Computed values

single Nb atom adsorbed at a close-packed step of V(110); RPBE (remark: the same calculation in r2SCAN+rVV10 missed its lab check on metal adatoms; the program warned about an electronic state); adsorption energy at the step's foot, from the free atom (negative if bound): -6.259 eV
rutile TiO2, substitutional Fe on the Ti site (Fe_Ti), spin-polarized, total moment 4 μB at charge state +2 and 3 μB at charge state +1; HISS (remark: one charge is never the lowest (negative U); the spin is unsure; a lower electronic state was found; the carrier changes its orbital on the way; depends on the cell's size; the host also self-traps holes; such barriers missed their lab check, and real ones can be far lower); Marcus capture barrier (hole capture at charge +1): 0.02 eV
amorphous SiO2 surface with F at an areal density of 4.1 atoms/nm², Cl atom (bonded to Al) of intact adsorbed AlMe2Cl, adsorption density 0.69 nm⁻²; r2SCAN+rVV10 (remark: one small patch, and a learned potential made the glass; the surface is metastable, as it has a lower form; at best metastable, as a reacted form is lower); bond length Cl-Al: 2.15 Å; height above the adsorbate-free surface's top heavy atom: -0.4 Å
reaction Ti(CH3)Cl3* → TiCl3* + CH3* on Al-terminated γ-TiAl(110) precovered with 17.5 Al per nm², simulation cell of 1.37 nm² in the surface plane; harmonic transition-state theory on rev-vdW-DF2 (remark: this method missed its lab check on clean surfaces' barriers; the path may rise further; only an estimate, as no saddle converged; may be too fast, as any rise to the separated fragments isn't counted); log10 of the forward rate constant in s⁻¹ (200 °C): 11.5; log10 of the forward rate constant in s⁻¹ (300 °C): 11.7; log10 of the forward rate constant in s⁻¹ (400 °C): 11.8; log10 of the reaction probability per collision from the gas (300 °C): -0.6
Si-C bond breaking by H3PO4 in the water-solvated Si(OSiH3)(OH)2-CH3 cluster model of a low-permittivity organosilicate, direct reaction in 1 M etchant without forming an adduct, 3 extra explicit solvent waters; PBE0-D3(BJ)/SMD//B3LYP-D4 (remark: this method missed its lab check; the change with temperature is unreliable; a lower path may exist); log10 of the Eyring rate per bond in s⁻¹ (80 °C, 1 mol/L of etchant): -14.9; log10 of the Eyring rate per bond in s⁻¹ (160 °C, 1 mol/L of etchant): -11.7
molybdenum phosphide MoP [#187], interstitial N diffusion, N adjacent to 1 P and 1 Mo at the highest saddle of the three-dimensional diffusion path, with host P shifted out of lattice positions; r²SCAN; Bader charge of N: -1.67 e; Bader volume of N: 10.1 Å³
gallium zinc oxide (amorphous, 1 Ga per 5 Zn), O atom (bonded to 1 Ga and 2 Zn; 2.75 Å from the defect) at an O vacancy holding one H (charge -1; as H on metal; the missing O was bonded to 4 Zn; nearest metals Zn at 1.6 Å, Zn at 1.8 Å, Zn at 2.1 Å, Zn at 2.3 Å and Zn at 3.1 Å); r²SCAN (remark: such values missed their lab check; a learned potential made the glass; it may ionize in a larger cell; metals trap two of the electrons, and in HSE06 such forms are almost never as stable as charge +1; the sign means little, as η is near 1); quadrupole coupling C_Q of ¹⁷O: 3.43 MHz; field-gradient asymmetry η: 0.91
the reaction Si3H8* → SiH3SiHSiH3* + H* on Co/Si-terminated CoSi(100) precovered with 13.7 Si per nm², 1.17 nm² cell; rev-vdW-DF2 (remark: this method missed its lab check on clean surfaces' barriers; it binds differently on the clean surface; the clean surface's value is doubtful); energy of the transition state less that on the clean surface, both relative to the gas: 3.03 eV
In3AlAs4 [P-43m], Au on In's site, an ordered alloy; HSE (remark: a charge may not be stable); lowest stable charge: -2 e
monoclinic HfO2(-111), bare, reaction AlCl3 → AlCl2* + Cl* (dissociative adsorption), periodic cell with a 1.31 nm² cross section; rev-vdW-DF2//r2SCAN+rVV10 (remark: r2SCAN+rVV10 missed its lab check on barriers; a higher saddle may lie on the way; the saddle covers only a later part of the step; the saddle covers only part of the step); reverse barrier: 0.40 eV
a-InGaZnO (In:Ga:Zn = 3:1:2), O atom (bonded to 1 In, 1 Ga and 1 Zn; 3.09 Å from the defect) at an O vacancy holding two H (charge 0; as two H on metals; the missing O was bonded to 2 In, 1 Ga and 1 Zn; nearest metals In at 2.0 Å, In at 2.2 Å, Ga at 2.3 Å, Zn at 2.8 Å and Ga at 3.3 Å); HSE06 on r2SCAN geometries (remark: such values missed their lab check; a learned potential made the glass; includes a lasting rearrangement of the glass); quadrupole coupling C_Q of ¹⁷O: 5.67 MHz
substitutional S on the O site near the interface of amorphous HfO2 on monolayer WS2, 3.0 Å deep in the a-HfO2 layer measured from interface 1, bonded to 3 Hf; HISS (remark: one site in one model; includes a wider rearrangement of the stack; not converged with the cell's size; the same calculation in HSE06 missed its lab check); effective correlation energy U (charge +3): -1.79 eV; effective correlation energy U (charge +2): 2.17 eV; effective correlation energy U (charge +1): -2.65 eV
zinc blende GaN with Zn on 4.17% of the cation sites and Ge on 4.17% of the cation sites, stress-free, one quasi-random Ga44Zn2Ge2N48 cell; LDA (remark: not checked against measurements); energy relative to the wurtzite phase: 16.2 meV per formula unit
reaction AlCpCl* → AlCl* + (Cp)* on Al/Ru-terminated RuAl(110); r2SCAN+rVV10//rev-vdW-DF2 (remark: the same calculation in rev-vdW-DF2 missed its lab check; an adsorbate's ring lies on the surface, and has nearly left its metal; the slab's lower magnetic state isn't used); activation barrier from the adsorbed reactant: 0.16 eV
θ-Al2O3 [C2/m], N on O's site next to a vacancy of O, charge 0, spin 1/2, on the O site with 3 Al at a mean 1.83 Å and the O site with 4 Al at a mean 1.93 Å, about Cs symmetry, nucleus: Al with 3 O at 1.75 to 1.78 Å, with the most spin; r2SCAN on HSE06 geometries (remark: this charge is never the stable one; the isotropic part lacks core polarization); isotropic ²⁷Al hyperfine coupling a: 607 MHz; axial ²⁷Al hyperfine coupling b (A∥ = a + 2b): 32.7 MHz
bixbyite In2O3 [#206], substitutional Ag on the In site (Ag_In), 6-coordinate In site, mean In–O bond length 2.19 Å, spin-only moments 1 μB (charge +1) and 0 μB (charge 0), charge +1 in a higher-lying local minimum; HSE (remark: the host also self-traps holes; from an extrapolated curve; such barriers missed their lab check, and real ones can be far lower); classical capture barrier from the configuration-coordinate curves (hole capture at charge 0): 0.00 eV
HfZrO4 [Pc], La on Zr's site next to a vacancy of O, polar orthorhombic phase, Hf and Zr in alternate (001) planes, charge 0, spin 1/2, on the O site with 1 Hf and 2 Zr at a mean 2.11 Å, about C1 symmetry, nucleus: Zr with 6 O at 2.02 to 2.24 Å, 3.58 Å from the atom with the most spin; PBEsol on HSE06 geometries (remark: the isotropic part is numerically unsure by about 3 MHz; the isotropic part lacks core polarization); isotropic ⁹¹Zr hyperfine coupling a: -40.1 MHz
rhombohedral LaAlO3 [R-3c], interstitial Ru; HSE (remark: a lower state may be missing; this method missed its lab check on levels); emission width at 300 K (hole capture at charge 0): 0.65 eV
gaseous ZrH2Cl2, name: dichlorodihydridozirconium; binary-encounter-Bethe (BEB) theory on G0W0 levels//ωB97X-D3(BJ) (remark: not checked against measurements); total electron-impact ionization cross section at 12 eV: 0.123 Å²; total electron-impact ionization cross section at 15 eV: 1.91 Å²; total electron-impact ionization cross section at 20 eV: 5.13 Å²; total electron-impact ionization cross section at 30 eV: 8.98 Å²; total electron-impact ionization cross section at 50 eV: 11.7 Å²; total electron-impact ionization cross section at 70 eV: 12.1 Å²
wurtzite GaN [P63mc], Cd on Ga's site next to F on N's site, charge 0, spin 1/2, about C1 symmetry, nucleus: Ga with 3 N at 1.94 to 1.96 Å, with the most spin; PBEsol on HSE06 geometries (remark: this charge is never the stable one; the isotropic part lacks core polarization); isotropic ⁶⁹Ga hyperfine coupling a: 1353 MHz; axial ⁶⁹Ga hyperfine coupling b (A∥ = a + 2b): 61.7 MHz
aqueous cleavage of the In-O bond of In(OH)2(H2O)-OZn(OH)(H2O)2 (a cluster model of an oxide of In, Ga, Zn or Sn, such as IGZO or ITO) by water, 3 extra explicit H2O, pure water, hydrolysis reaction; ωB97M-V/SMD//B3LYP-D4 (remark: this method missed its lab check; includes the metal's uptake of water; the metal may hold too few waters; forms with a further bridge, which can be much lower, were left out); electronic energy of the transition state relative to the separated reactants (In-O breaks): -35.5 kJ/mol; electronic energy of the product complex relative to the separated reactants: -41.0 kJ/mol
zinc-blende GaAs [F-43m], Pd on Ga's site, in its lowest form at each charge; HSE (remark: the spin is unsure); change in formation energy at a hydrostatic volume change of -1.5% (charge -1, Fermi level at the valence band top): 0 meV; change in formation energy at a hydrostatic volume change of +1.5% (charge -1, Fermi level at the valence band top): -1 meV; change in formation energy at -2% biaxial strain in the (001) plane in the most favourable orientation (charge -1, Fermi level at the valence band top): -197 meV; change in formation energy at +2% biaxial strain in the (001) plane in the most favourable orientation (charge -1, Fermi level at the valence band top): -219 meV; change in formation energy at -1% strain under uniaxial stress along [110] in the most favourable orientation (charge -1, Fermi level at the valence band top): -83 meV; change in formation energy at +1% strain under uniaxial stress along [110] in the most favourable orientation (charge -1, Fermi level at the valence band top): -93 meV
CuAl2 intermetallic [#140], C16 phase, under uniaxial tensile stress along [100]; r²SCAN; distance between the Al-Al neighbours that the load stretches most (at 8.8% tensile strain): 3.214 Å; distance between the Al-Al neighbours that the load stretches most (at 9.4% tensile strain): 3.243 Å; distance between the Al-Al neighbours that the load stretches most (at 10% tensile strain): 3.253 Å; distance between the Al-Al neighbours that the load stretches most (at 11.2% tensile strain): 3.284 Å; distance between the Al-Al neighbours that the load stretches most (at 11.9% tensile strain): 3.303 Å; distance between the Al-Al neighbours that the load stretches most (at 12.5% tensile strain): 3.331 Å
the reaction MoH2Cp2(g) + 4 SiHCl3(g) → MoSi2(s) + 2 SiCl4(g) + 5 C2H2(g) + H2(g) + 4 HCl(g); r2SCAN+rVV10//rev-vdW-DF2 (remark: this method missed its lab check, putting depositions too far uphill); electronic reaction energy: 13.03 eV; reaction free energy with each gas at 1 bar (200 °C): 7.56 eV; reaction free energy with each gas at 1 bar (300 °C): 6.54 eV; reaction free energy with each gas at 1 bar (400 °C): 5.51 eV
hydroxylated rutile SnO2(110) with 4.7 terminal and 4.7 bridging OH per nm², Ga atom (in CH3Ga; bonded to C, and to 4 O of the surface) of the adsorbed product of the step O-H* + O-GaMe2* → (O)2GaMe* + CH4 (earlier: GaMe3 binds at O-H and loses Me as CH4), adsorption density 0.78 nm⁻²; PBEsol ΔSCF on r2SCAN+rVV10 geometries (remark: its lab check passed, but had no case like this; its calibration, in a metal, may not carry over; the product may have lower forms); core-level Ga 2p3/2 binding energy (from the vacuum level of the adsorbate-free surface, calibrated to one measured line): 1122.84 eV
4H-SiC, defect pair of substitutional P on the C site and interstitial C (P_C–C_i), hexagonal C site, spin moment 1 μB in charge state 0 and 0 μB in charge state -1; DD-r2SCAN (remark: such values missed their lab check); emission width at 0 K (electron capture at charge 0): 0.37 eV; emission width at 0 K (hole capture at charge -1): 0.42 eV
a-InGaZnO4 (cooling rate 270 K/ps), O atom (bonded to 2 In and 2 Zn; 3.61 Å from the defect) at an O vacancy with one H 4.0 Å away (charge +1; as H on metal; the missing O was bonded to 1 In and 2 Zn; the metals nearest to the vacant site are Zn at 1.8 Å, In at 2.2 Å, Zn at 2.3 Å, In at 2.8 Å and Ga at 3.1 Å); r²SCAN (remark: such values missed their lab check; a learned potential made the glass; includes a lasting rearrangement of the glass; the sign means little, as η is near 1); quadrupole coupling C_Q of ¹⁷O: 4.20 MHz; field-gradient asymmetry η: 0.93
gaseous GeBr3I, name: tribromoiodogermane; binary-encounter-Bethe (BEB) theory on G0W0 levels//ωB97X-D3(BJ) (remark: not checked against measurements); total electron-impact ionization cross section at 12 eV: 1.17 Å²; total electron-impact ionization cross section at 15 eV: 4.95 Å²; total electron-impact ionization cross section at 20 eV: 10.5 Å²; total electron-impact ionization cross section at 30 eV: 17.0 Å²; total electron-impact ionization cross section at 50 eV: 20.9 Å²; total electron-impact ionization cross section at 70 eV: 20.9 Å²
CoAl intermetallic [#221], (111) equi-biaxial tensile straining with free Poisson relaxation perpendicular to the plane; r²SCAN (remark: run without spin, though a magnetic state lies lower at the highest stress); mean in-plane true stress (at 24% biaxial strain): 36.3 GPa
Si0.5Ge0.5(100)-(2×1), with one H on each dimer atom, etch step (*Ge)(*Si)GeF2 + HF(g) + H2O(g) → (*Ge)GeF3 + *SiH + H2O(g) (HF breaking the Ge-Si back bond, with H2O as the proton's relay; once the site has reacted with 1 HF), at the Ge that starts bonded to F at 1.75, F at 1.77, Si at 2.39 and Ge at 2.43 Å, whose 2.39 Å bond breaks, 1.22 nm² cell; r2SCAN+rVV10 (remark: not checked against measurements; one random arrangement of the alloy); co-adsorption energy of both molecules before reaction (negative if bound): -1.07 eV; reaction energy (from the separated reactants to the separated products): -0.30 eV; reaction energy (from the separated reactants to the adsorbed products, before desorption): -0.56 eV; desorption energy of the gaseous product: 0.26 eV
zinc-blende GaP, Sn–vacancy pair moving on the Ga sublattice, path: the lowest for long-range travel, charge -2; GGA-PBEsol (remark: a rival form or path lies close; not checked against measurements); lowest principal value of the saddle's elastic dipole less the ground state's orientation average (positive if it expands the crystal): -3.6 eV; middle principal value of the saddle's elastic dipole less the ground state's orientation average (positive if it expands the crystal): 0.2 eV; highest principal value of the saddle's elastic dipole less the ground state's orientation average (positive if it expands the crystal): 5.0 eV
Al(C2H5)Cl/NiAl(100) (Al-terminated); rev-vdW-DF2; shortest bond from adsorbate Al to surface Al: 2.60 Å; shortest bond from adsorbate Cl to surface Al: 2.32 Å; Al-C bond length within the adsorbate: 1.98 Å; C-H bond length within the adsorbate: 1.10 Å; C-C bond length within the adsorbate: 1.54 Å; Al-Cl bond length within the adsorbate: 2.42 Å